First-principles data

A K atom occupying a Ba lattice site (K_Ba) in Ba₂TiRuO₆ (Cmmm) (1 in 6) was studied in HISS, where its net spin moment of the cell equals 7 μB and its largest spin moment on one atom equals 1.594 μB. Within optB86b-vdW, a neutral native Nb interstitial (Nbᵢ) in SnZrNb₂S₈ (P2/m) (24-atom cell, from the pure elements) (remark: doubtful: it includes the strain energy of another functional's geometry) is found to have a formation energy of -1.49 eV. Within PBEsol, CrIr5 (Amm2) (remark: without LO-TO splitting) is found to have a highest zone-center phonon frequency of 267 cm⁻¹. Within r2SCAN+D3(BJ), In4Sb4Se3S (Cm) is found to have a hole mass (harmonic mean over directions) of 0.829 m_e and an energy of mixing from InSbSe and InSbS in the Pm structure of -0.592 meV/atom. Within r²SCAN, Ti₄ZnGeC₂(112̄0) surface (P6̄m2) (7.6 Å film) is found to have a surface energy of 2.29 J/m². Within LDA, CuIn₆Sb₂(101̄0) surface (P6̄2m) (6.8 Å film) is found to have a density of states within about 0.2 eV of the Fermi level of 0.416 states/eV per atom. A Sb atom occupying an As lattice site (Sb_As) (site 1 of 6) in InGaAl₄As₆ (P3m1) (1 in 24) was studied in LDA, where its theoretical widest gap near the Fermi level equals 0.395 eV and its theoretical gap between filled and empty levels equals 0.395 eV. A Si atom occupying a Ge lattice site (Si_Ge) in Ni₅CuGe₂ (Pbam) (1 in 8) was studied in SOGGA11, where its density of states within about 0.4 eV of the Fermi level equals 0.522 states/eV per atom. HfZrSSe₃ (Cm) was studied in LDA (remark: doubtful: it includes the strain energy of another functional's geometry), where its formation energy equals -1.42 eV per atom. Ru₂CoCu₄Al (R3m) was studied in LDA, where its density of states within about 0.4 eV of the Fermi level equals 0.855 states/eV per atom, its spin polarisation near the Fermi level equals -15.58 % and its largest spin moment on one atom equals 1.408 μB. The neutral F interstitial (Fᵢ) in CdSbO₃ (R3) (30-atom cell, from the pure elements) was studied in PBEsol, where its formation energy equals -2.14 eV. Within HSE03+SOC, the (101) surface of Mg3Au2In (P4/mmm) (9.4 Å film) is found to have a work function of 3.87 eV. Within HSE06, a thin (110)-oriented layer of Ir₄Zn₅ (about 11 Å thick ({100} on the underlying cubic axes), with Ga for the outermost Zn) is found to have a density of states within about 0.2 eV of the Fermi level of 0.436 states/eV per atom. A thin (101̄0)-oriented layer of VMoSi (about 12 Å thick (on the ordered crystal's own axes), with Nb for the outermost V) was studied in r²SCAN, where its work function equals 4.60 eV. A neutral O vacancy (V_O) in AcOCl (P4/nmm) (24-atom cell, from the pure elements) was studied in PBEsol, where its formation energy equals 6.69 eV. A Pd atom occupying a Ga lattice site (Pd_Ga) in Ga₂S₂Te (I4₁md) (1 in 12) was studied in HSE06 (remark: doubtful: it includes the strain energy of another functional's geometry), where its substitution energy equals 2.77 eV. A Ta atom occupying a Nb lattice site (Ta_Nb) in NbRh (P4/mmm) (1 in 16) was studied in HSE06, where its substitution energy equals -0.27 eV. Pt2Fe3Si2 (C2/m) was studied in r²SCAN, where its formation energy equals -0.34 eV per atom. Within revTPSS, Cs₂HfCl₄Br₂ (C2/m) (remark: doubtful) is found to have a hole mass (harmonic mean over directions) of 3.252 m_e. LiGaO₂ (I4̄2d) was studied in MACE-MPA-0 (machine-learned potential), where its formation energy equals -2.15 eV per atom. A 2D sheet of AsSeCl (C2/m) (1 layer) was studied in HSE12, where its electron affinity equals 4.60 eV. A thin (110)-oriented layer of IrCoCuAl (about 8 Å thick, with Ni for the outermost Al) was studied in HSE06 (remark: doubtful), where its work function equals 4.43 eV. Within rVV10, CdHg₂STe₂(100) surface (Cmc2₁) (13.3 Å film) is found to have an ionization potential of 5.34 eV. Within HSE06, Na₂CdGeO₄(100) surface (I4̄) (5.1 Å film) is found to have a theoretical band gap of 3.30 eV.